Simulation summary

crystal, space group, system, functional, remark, result
amorphous In-Ga-Zn oxide (In:Ga:Zn = 2:3:1), -, "O atom (bonded to 1 In and 2 Ga; 3.65 Å from the defect) at interstitial H (charge -1; as H on metal; nearest metals Ga at 1.8 Å, In at 2.0 Å, Ga at 2.8 Å, Ga at 3.0 Å and Ga at 3.2 Å)", HSE06 on r2SCAN geometries, such values missed their lab check; a learned potential made the glass; usually not the lowest form at this charge, nuclear quadrupole coupling constant C_Q of ¹⁷O 6.26 MHz
gaseous CH2FCH2⁻, -, "singlet, in loosely held pieces, anion of: 2-fluoroethyl radical", ωB97X-D3(BJ), -, Hirshfeld atomic charge of F -0.76 e
clean (110) surface of molybdenum, -, "reaction Mo(CO)6 → Mo(CO)5* + CO* at a full inhibitor layer of methanesulfonic acid (bound by MeSO3H → CH3SO3* + ½ H2; 5.9 per nm²), less one molecule per cell,, 1.54 nm² surface unit cell, gas-phase pressure of 10 Pa", transition-state theory on optB88-vdW//r2SCAN+rVV10, not checked against measurements; an unconfirmed saddle; the reference layer relaxed to a lower form; with estimated vibrations, base-10 logarithm of the unimolecular rate constant from the adsorbed state in s⁻¹ at 250 °C 0.5
Sb-doped antipolar orthorhombic Pbca Hf0.5Zr0.5O2 with 12.5% Sb on the cation sites and 3.12% charge-compensating O vacancies on the O sites, -, "0 GPa, Hf14Zr14Sb4O62 quasirandom supercell, single configuration", HSE06 on r2SCAN+rVV10 geometries, not checked against measurements, relative energy with respect to the ferroelectric Pca2_1 phase 23.5 meV per formula unit
first intermediate in the cleavage of the Si–Ge bond of the SiGe cluster model Si(GeH3)(OH)2-GeH3 by H3PO4 in aqueous solution, -, "3 further explicit waters, etchant at 1 mol/L, associative path; at this point: adduct", ωB97M-V/SMD//B3LYP-D4, -, bond order (Wiberg) of the Si–Ge linkage to the departing fragment 0.88; partial charge on the central Si from IAO population analysis 1.24 e; charge of the departing Ge atom in the intrinsic atomic orbital basis 0.14 e
amorphous InGaZnO4 generated with a cooling rate of 3 K/ps, -, "O atom (neighbours Ga at 2.01 Å (which has 5 O), In at 2.06 Å (5 O), Zn at 2.10 Å (4 O), In at 2.19 Å (6 O); 3.85 Å from the defect) at interstitial H (charge -1; as H on metal; nearest metals In at 1.8 Å, Ga at 2.1 Å, Ga at 2.6 Å, Ga at 2.8 Å and Ga at 2.8 Å)", LAK ΔSCF on r2SCAN geometries, "not checked against measurements; a learned potential made the glass; usually not the lowest form at this charge; includes a lasting rearrangement of the glass; without the cell's charged background, about 0.2 eV higher per unit of positive charge", O 1s core-level shift (CLS) from the mean O binding energy in the pristine film -0.08 eV
"aqueous conversion of [Hf(C2H3O2)2(OH)2(H2O)2] (pentagonal bipyramidal, singlet, ligand bound by 3 carboxyl O) to [Hf(C2H3O2)2(OH)2(H2O)2] (octahedral, singlet, ligand bound by 2 carboxyl O)", -, "ligand, in any protonation state: acetate", ωB97M-V/SMD//B3LYP-D4 with no outer waters, not checked against measurements, ΔG⦵ at 25 °C -0.2 kJ mol⁻¹
clean (110) surface of tungsten, -, "reaction MoOCl4 → MoOCl3* + Cl* at a full inhibitor layer of butylphosphonic acid (bound by BuPO3H2 → PC4H10O3* + ½ H2; 5.4 per nm²), less one molecule per cell,, in-plane cell area 1.48 nm²", optB88-vdW//r2SCAN+rVV10, "not checked against measurements; a product has no bond to the surface, and might desorb; the inhibitors move aside, over an unknown barrier; the reference layer relaxed to a lower form", "reaction energy with the products still adsorbed, referenced to the separated reactants -2.61 eV"
"(Mg, Si)-codoped w-AlN with Mg on 16.7% and Si on 16.7% of cation sites", -, "(0001) thin film under +3% biaxial strain, one quasirandom Al32Mg8Si8N48 supercell, monodomain state", DFT-r2SCAN, not checked against measurements, C11 318 GPa; C12 89 GPa; C13 100 GPa; C33 266 GPa; C44 123 GPa
dizirconium silicide (Zr2Si), "I4/mcm, no. 140", zirconium-on-silicon-site plus silicon monovacancy pair, RPBE, not checked against measurements, "association energy (Si vacancy and Zr on Si's site, isolated defects minus complex) 0.49 eV"
"SiO2(101) (α-cristobalite, single SiOH: 4.9 nm⁻²)", -, "O atom (in C2H7HfO2S; bonded to C and Hf; one of 2 alike) of the adsorbed product of the step O-Hf(OMe)3* + H2S → O-Hf(OMe)2(SH)* + MeOH (earlier: Hf(OMe)4 monomer binds at O-H and loses OMe as MeOH), adsorption density 0.61 nm⁻²", HSE06 ΔSCF on r2SCAN+rVV10 geometries, "its lab check passed, but had no case like this; the product may have lower forms", "O 1s BE (vs. E_vac of the adsorbate-free surface, one-point calibration to experiment) 537.18 eV; ΔE_B(O 1s) relative to the substrate line -0.77 eV"
reaction Mo(N(CH3)2)4(g) + Si2H6(g) → MoSi2(s) + 4 HN(CH3)2(g) + H2(g), -, -, RPBE//rev-vdW-DF2, "this method missed its lab check, putting depositions too far uphill", "electronic energy change of the reaction, ΔE -3.68 eV; Gibbs free energy change at 200 °C for gaseous reactants and products each at 1 bar -5.24 eV; Gibbs free energy change at 300 °C for gaseous reactants and products each at 1 bar -5.62 eV; Gibbs free energy change at 400 °C for gaseous reactants and products each at 1 bar -5.99 eV"
Rh(110) with one top-layer Rh atom replaced by As, -, -, r2SCAN+rVV10 on rescaled rev-vdW-DF2 geometries, the same calculation in rev-vdW-DF2 missed its lab check on pure metals, "reaction energy of As-for-Rh substitution by AsH3 gas, with 3/2 H2(g) and solid Rh as by-products -2.95 eV; energy of the impurity at this site relative to the same kind of site 5.2 Å deep (negative means more stable here) -2.10 eV"
gas-phase dissociative electron attachment e⁻ + Htriaz → (CH3)2CHNN⁻ (as loosely held pieces) + NHiPr, -, "parent molecule: 1,3-diisopropyltriazene", PBE0-D3(BJ)//ωB97X-D3(BJ), not checked against measurements, thermochemical reaction threshold ΔE(0 K) 1.54 eV
"chlorinated monoclinic HfO2(-111), with 2.3 terminal Cl and 6.9 bridging Cl per nm²", -, "one impact of a neutral 25 eV Ar atom, incident along the normal, aimed at a point 0.1 Å from the highest Hf atom, on a line that passes 0.10 Å from Hf at the top and 1.27 Å from O 1.5 Å below the top, slab at 0 K, depths below the host's highest atom, negative above it", r2SCAN molecular dynamics, "one trajectory, not a mean", projectile depth d(t = 1.2 fs) -4.77 Å; projectile depth d(t = 7.1 fs) -4.12 Å; projectile depth d(t = 13 fs) -3.47 Å; projectile depth d(t = 19.1 fs) -2.82 Å; projectile depth d(t = 25.6 fs) -2.18 Å; projectile depth d(t = 35.2 fs) -1.55 Å
clean (111) surface of copper, -, "reaction iPrOH → C3H7O* + H* (by C-H scission; iPrOH = isopropanol), in-plane cell area 0.88 nm²", r2SCAN+rVV10, a structure isn't fully relaxed, C–H separation at the saddle point for the bond that breaks 2.30 Å; lower bound on the imaginary frequency of the transition state 95 cm⁻¹
"O vacancy filled by one H in amorphous In-Ga-Zn oxide, In:Ga:Zn atomic ratio 1:3:2", -, avg. over sites, DD-PBE0, a learned potential made the glass; not checked against measurements, "reaction energy per H atom for vacancy filling by H2 gas (negative if favourable), vacancy charge 0 empty and +1 filled, E_F at the conduction band minimum 0.46 eV; reaction energy per H atom for vacancy filling by H2 gas (negative if favourable), vacancy charge +2 empty and +1 filled, E_F at the conduction band minimum -1.26 eV"
solid Gd(C8H17N2)3 (C8H17N2 has SMILES CC[N-]C(C)=NC(C)(C)C), -, "molecular solid, P21/c, 4 f.u. per primitive cell", PBE0-D4//rev-vdW-DF2, the same calculation in rev-vdW-DF2 missed its lab check on differences between like compounds, sublimation energy at 0 K without ZPE 124.7 kJ mol⁻¹; sublimation enthalpy at 298 K from the static energy with a −2RT correction 119.8 kJ mol⁻¹; D4 dispersion correction to the static sublimation energy 153.2 kJ mol⁻¹
"Cl-covered fluorite NiSi2(111) (Si-terminated substrate, 4.0 adatoms per nm², randomly placed and annealed)", -, "average of 2 samples, as-cut top layer 0.78 Å above the next (Ni) layer, surface cell area 151 Å²", DFT-r2SCAN, not checked against measurements; the samples are probably one ordered structure, fraction of reflected electrons with conserved in-plane wavevector 0.85; fraction of electrons reflected into a different band 0.28
bare RuAl(110) surface, -, "surface Al atom (bonded to 6 Ru and 3 Al, and to S of the adsorbate; level with the adsorbate-free surface's top heavy atom) beside adsorbed atomic S, adsorption density 1.00 nm⁻²", PBEsol ΔSCF on r2SCAN+rVV10 geometries, "its lab check passed, but had no case like this; its calibration, in a metal, may not carry over", Al 2p3/2 core-electron binding energy (CEBE) from E_F on a scale anchored to one measured line 72.23 eV
P_Nb defect 2.2 Å below the Nb(110) surface, -, -, RPBE on rescaled rev-vdW-DF2 geometries, the same calculation in rev-vdW-DF2 missed its lab check on pure metals, "reaction energy of P-for-Nb substitution by PH3 gas, with 3/2 H2(g) and solid Nb as by-products -0.47 eV; energy of the impurity at this site relative to the same kind of site 4.6 Å deep (negative means more stable here) 0.44 eV"
single Ti atom on a suspended 1T-PtSe2 monolayer containing a single Pt vacancy, -, "as adsorbed, incident from above", r2SCAN+rVV10, this method missed its lab check; the atom pulls one of the sheet's from its place, "signed height from the midplane of the layer, positive above 0.13 Å"
polar orthorhombic (Pca21) Hf0.5Zr0.5O2 with Gd on 6.25% of the cation sites and compensating vacancies on 1.56% of the O sites, -, "(111) film at -2% biaxial strain, one quasi-random Hf15Zr15Gd2O63 cell, uniform polarization reversal through the tetragonal structure", r2SCAN+rVV10, this method missed its lab check; real films switch at far lower fields, "intrinsic switching field from the maximum slope of the energy path, forward 8.6 MV/cm; theoretical intrinsic coercivity from the steepest slope of the polarization-reversal path, backward 6.9 MV/cm"
"dissociation of H from adsorbed BH2OC(CH3)(CHC(CH3)(O)), leaving BHOC(CH3)(CHC(CH3)(O))* with H* also adsorbed, at Ru(10-11)", -, -, RPBE//rev-vdW-DF2, not checked against measurements, reaction energy at infinite separation of the adsorbed species -0.26 eV
tantalum metal (Ta), "Im-3m, no. 229", "(5 5 -2) face, stepped surface with (110) terraces, unreconstructed", RPBE on rescaled PBEsol geometries, not checked against measurements, WF 4.08 eV
the gas-phase oxidative addition Ir(MeCp) + H2O → IrH(MeCp)(OH), -, -, CCSD(T)//ωB97X-D3(BJ), the same calculation in ωB97M-V missed its lab check on transition metals' reaction enthalpies; strong spin-orbit coupling is left out, Δ_rH(298 K) -287.4 kJ mol⁻¹
"Cd-substituted InAs (F-43m, 3.12% Cd occupancy on the In site, 5.6×10²⁰ cm⁻³)", -, "periodically repeated neutral impurity, at the pure host's r2SCAN+rVV10 lattice constants, SOC not included", TASK on r2SCAN geometries, not checked against measurements, "root-mean-square matrix element for hole scattering by dopants, multiplied by the cell volume, at wavevector transfer 0.52 Å⁻¹ and 0.24 eV from the band edge 54 eV Å³"
diamond cubic Si, Fd-3m, "Ga on Si's site next to interstitial C, charge 0, C2v symmetry, local vibrational mode: the 2nd highest of 2, mainly a stretch of Ga-C", RPBE at r2SCAN's lattice, -, "harmonic mode frequency ω (64-site supercell, Brillouin zone sampled at one point) 627 cm⁻¹"
polar orthorhombic (Pca21) HfO2 with Ta on 3.12% of the cation sites and N on 1.56% of the anion sites, -, "stress-free, one quasi-random Hf31TaO63N cell, uniform polarization reversal with the polar and spacer layers swapping roles", DFT (LDA), not checked against measurements; another path to the same state is lower, ΔE_sw (switching barrier) 131.5 meV per formula unit
"borosilicate glass (Si30B8O72 model, Si:B = 15:4)", -, "reaction B-O + H2O → B-OH + H-O of one molecule with one B-O bond, single site picked for low TS energy, d(B–O) = 1.36 Å, attacked B coordination 3 O, leaving O coordination 1 B + 1 Si, ∠B–O–Si = 141°", r2SCAN on r2SCAN+rVV10 geometries, not checked against measurements; the glass is a bond-switching model, reactant complex energy with respect to the isolated molecule and the empty glass -0.39 eV
gas-phase dissociative electron attachment e⁻ + ZnH(OtBu) → ZnH⁻ + OtBu, -, -, r2SCAN-D4//ωB97X-D3(BJ), not checked against measurements, thermochemical reaction threshold ΔE(0 K) 2.91 eV
gas-phase dissociation Al(iBu)2⁻ → Al(iBu) + iBu⁻, -, -, ωB97M-V//ωB97X-D3(BJ), not checked against measurements, D(0 K) 2.75 eV